Simulation summary

| Compound | Space group | System | Method | Remark | Result |
|---|---|---|---|---|---|
| CuCd<sub>2</sub>GaTe<sub>2</sub>S<sub>2</sub> | C2 | - | GGA-PBEsol | - | formation energy per atom -0.4 eV atom⁻¹ |
| (11-20)-oriented HgAs<sub>2</sub> surface | P-3m1 | 9.2 Å film | GGA-PBEsol | - | average distance from each atom to its closest neighbor 2.573 Å; film thickness t from the outermost nuclear positions 7.670 Å; minimum nearest-neighbour distance 2.468 Å |
| Ge3N4 | I41/amd | Mn substituting for Ge (6-fold site), 1 in 12 | optPBE-vdW | - | total spin moment m<sub>s</sub> of the cell 2.999 μ_B; largest on-site spin moment 2.772 μ_B |
| CaPdGa2Ge | I4mm | - | r2SCAN+SOC | - | D(E) averaged from about 0.2 eV below to about 0.2 eV above E<sub>F</sub> 0.293 states/eV per atom |
| SrEuAg2Cu2Ge4 | C222 | - | GGA-PBEsol | - | formation energy per atom -0.4 eV atom⁻¹ |
| ordered Rb$_{0.8}$K$_{0.2}$F | Immm, orthorhombic | neutral K-on-Rb antisite (site 2 of 2), 30-atom host supercell | DD-RSH-CAM | - | calculated maximum gap around the Fermi energy 11.97 eV; calculated gap between the highest occupied and lowest unoccupied levels 11.97 eV |
| Ga<sub>2</sub>Al<sub>2</sub>NP<sub>3</sub> | R3m | neutral P<sub>N</sub> center, 32-atom cell, from the pure elements | GGA-PBEsol | - | defect formation enthalpy ΔH<sub>f</sub> -0.3 eV |
| SnGeSi10 | Pmm2 | Al substituting for Si (site 7 of 10), 1 in 20 | r²SCAN | - | ΔE<sub>sub</sub> 0.7 eV |
| ZnTa<sub>2</sub>N<sub>4</sub> | Fd-3m | neutral V<sub>Ta</sub> center, 28-atom cell, from the pure elements | r2SCAN+D3(BJ) | - | defect formation enthalpy ΔH<sub>f</sub> 11.9 eV |
| YScAgCu | P4mm | - | PET-OMat-S (machine-learned potential) | - | volume per atom 21 Å³ per atom |
| (010)-oriented Fe<sub>2</sub>Zr<sub>3</sub>Si<sub>4</sub> surface | C2/m | 3.9 Å film | HSE | doubtful: it includes the strain energy of another functional's geometry | γ<sub>surf</sub> 2.2 J/m2 |
| AgGa2AsS2 | F222 | - | r²SCAN | - | isotropic shear modulus μ (Hill approximation) 27.42 GPa; VRH Young's modulus 72.75 GPa; VRH Poisson's ratio 0.327; longitudinal sound velocity v<sub>l</sub> (polycrystalline) 4.703 km/s; transverse sound velocity v<sub>t</sub> of the polycrystalline aggregate 2.386 km/s; elastic Debye temperature θ<sub>D</sub> 283.3 K |
| Ca2MgNi2O6 | Amm2 | - | r²SCAN | - | theoretical density 4.288 g cm⁻³; average distance from each atom to its closest neighbor 1.964 Å; a-axis lattice constant 5.145 Å; b-axis lattice constant 5.144 Å; c-axis lattice parameter 18.60 Å; average distance between each Ca atom and its closest neighbour 2.284 Å |
| Ba<sub>2</sub>N<sub>2</sub>At | C2/c | - | PET-MAD-S 1.6 (machine-learned potential) | - | minimum optical phonon frequency ω<sub>min</sub> at the Γ point (imaginary modes negative) 45.59 1/cm |
| (10-11)-oriented Ta<sub>6</sub>Co<sub>7</sub> μ phase surface | - | 4.1 Å film | GGA-PBEsol | - | γ<sub>surf</sub> 3.3 J/m2 |
| Na2TaVSe4 | P-6m2 | (11-20) surface, 5.2 Å film | GGA-PBEsol | - | vacuum work function 4.1 eV |
| GaAlNP | Cm | Sb<sub>P</sub> center (site 2 of 3), 1 in 9 | GGA-PBEsol | - | ΔE<sub>sub</sub> 2.5 eV |
| (100)-oriented V<sub>8</sub>Ir surface | I4/mmm | 4.4 Å film | r²SCAN | - | γ<sub>surf</sub> 3.3 J/m2 |
| (11-20)-oriented ordered LaPtSb<sub>0.5</sub>P<sub>0.5</sub> surface | P3m1 | 4.4 Å film | SOGGA | - | electron affinity (EA) 3.0 eV |
| BeCd<sub>3</sub>Te<sub>4</sub> | I-42m | - | TASK | - | calculated maximum gap around the Fermi energy 2.413 eV; calculated gap between the highest occupied and lowest unoccupied levels 2.413 eV |
| L21 TiFe<sub>2</sub>Ga | - | neutral V<sub>Fe</sub> center, 32-atom cell | BEEF-vdW | - | D(E) averaged from about 0.4 eV below to about 0.4 eV above E<sub>F</sub> 0.964 states/eV per atom; spin polarization near the Fermi level -51.89 %; largest on-site spin moment 1.104 μ_B |
| MnFeCo2Ni4 | P-4m2 | Li substituting for Mn, 1 in 4 | r²SCAN | - | D(E) averaged from about 0.4 eV below to about 0.4 eV above E<sub>F</sub> 0.666 states/eV per atom; spin polarization near the Fermi level -54.00 %; total spin moment m<sub>s</sub> of the cell 46.76 μ_B; largest on-site spin moment 3.576 μ_B |
| (110)-oriented CuSnSb<sub>2</sub> surface | I-42d | 10.9 Å film | r²SCAN | - | vacuum work function 4.7 eV |
| CoCuSn2 | P-3m1 | (10-10) surface, 10.3 Å film | r²SCAN | - | D(E) averaged from about 0.2 eV below to about 0.2 eV above E<sub>F</sub> 0.700 states/eV per atom |
| HgTeCl | - | neutral Cl vacancy in a sheet, 36-atom cell | HSE | - | calculated maximum gap around the Fermi energy 1.659 eV; calculated gap between the highest occupied and lowest unoccupied levels 0.000 eV |
| Ba<sub>2</sub>AgGa<sub>4</sub>Ge<sub>3</sub> | P-4m2 | neutral V<sub>Ba</sub> center, 30-atom cell | DFT-LDA | - | D(E) averaged from about 0.4 eV below to about 0.4 eV above E<sub>F</sub> 0.358 states/eV per atom |
| ordered Sr<sub>0.25</sub>Ca<sub>0.75</sub>Se | Imma | - | r2SCAN0 | - | calculated band gap 4.0 eV |
| silver metasilicate | Pmmn | - | r²SCAN | - | isotropic shear modulus μ (Hill approximation) 28.59 GPa; VRH Young's modulus 79.12 GPa; VRH Poisson's ratio 0.384; longitudinal sound velocity v<sub>l</sub> (polycrystalline) 4.905 km/s; transverse sound velocity v<sub>t</sub> of the polycrystalline aggregate 2.130 km/s; elastic Debye temperature θ<sub>D</sub> 306.1 K |
| Sr<sub>2</sub>Pt<sub>3</sub>Al<sub>4</sub>Ge | P-4m2 | Sn<sub>Ge</sub> center, 1 in 4 | GGA-PBEsol | - | ΔE<sub>sub</sub> 0.2 eV |
| MgLa<sub>2</sub>SiO<sub>6</sub> | R-3 | Ga<sub>Si</sub> center, 1 in 4 | PBEsol+D3(BJ) | doubtful: the moment doesn't fit the electron count, so bands are partly filled on this k-mesh | total spin moment m<sub>s</sub> of the cell 0.644 μ_B; largest on-site spin moment 0.028 μ_B |
| (10-10)-oriented Hf<sub>3</sub>Pt<sub>2</sub>NiAl<sub>3</sub> surface | P-62m | 6.1 Å film | GGA-PBEsol | - | γ<sub>surf</sub> 2.3 J/m2 |
| (100)-oriented BaZn<sub>2</sub>AlSn surface | I4mm | 6.9 Å film | r²SCAN | - | γ<sub>surf</sub> 0.8 J/m2 |